Simulation summary

monoclinic HfO2 [P2_1/c, No. 14], phosphorus-for-oxygen substitution (PO), 3-fold O site, q = +5, relaxed to an off-site P_i–V_O-like geometry | HSE06 hybrid DFT | on-site force constant of P along the softest direction: 37.8 eV/Å² | middle eigenvalue of the on-site force-constant matrix of P: 41.2 eV/Å² | on-site IFC of P (stiffest axis): 51.1 eV/Å²
cubic InAs [F-43m, No. 216], phosphorus-for-indium substitution (PIn), charge state +2 | r2SCAN meta-GGA (remark: the host's gap nearly or wholly closes in this functional) | direction-independent on-site spring constant k of phosphorus: 9.6 eV/Å²
wurtzite AlN [P63mc], P on N's site, neutral | HSE06 hybrid DFT | on-site force constant of P along the softest direction: 22.4 eV/Å² | middle eigenvalue of the on-site force-constant matrix of P: 23.4 eV/Å² | on-site IFC of P (stiffest axis): 23.4 eV/Å²
rhombohedral ZnInGaO4 [R3m, No. 160], phosphorus-for-oxygen substitution (PO), ordered configuration, O site with Ga_3Zn_1 coordination, -1 charge state | HSE06 hybrid DFT (remark: its small supercell probably lowers the symmetry) | on-site force constant of P along the softest direction: 13.8 eV/Å² | middle eigenvalue of the on-site force-constant matrix of P: 22.0 eV/Å² | on-site IFC of P (stiffest axis): 22.1 eV/Å²
bixbyite In2O3 [Ia-3, No. 206], phosphorus-for-indium substitution (PIn), In position of site symmetry C2, defect charge +2 | GGA-PBEsol | on-site force constant of P along the softest direction: 40.7 eV/Å² | middle eigenvalue of the on-site force-constant matrix of P: 44.4 eV/Å² | on-site IFC of P (stiffest axis): 56.2 eV/Å²
c-BN, phosphorus at an interstitial site (P_i), charge state +3 | r2SCAN meta-GGA | on-site force constant of P along the softest direction: 42.5 eV/Å² | middle eigenvalue of the on-site force-constant matrix of P: 53.0 eV/Å² | on-site IFC of P (stiffest axis): 53.0 eV/Å²
rutile SnO2 [P42/mnm], P on Sn's site, charge +1 | HSE06 hybrid DFT | on-site force constant of P along the softest direction: 18.2 eV/Å² | middle eigenvalue of the on-site force-constant matrix of P: 26.1 eV/Å² | on-site IFC of P (stiffest axis): 32.0 eV/Å²
periclase (MgO), phosphorus-for-oxygen substitution (PO), charge-neutral, 1 unpaired spin | HSE06 hybrid DFT | on-site force constant of P along the softest direction: 17.7 eV/Å² | middle eigenvalue of the on-site force-constant matrix of P: 21.7 eV/Å² | on-site IFC of P (stiffest axis): 21.7 eV/Å²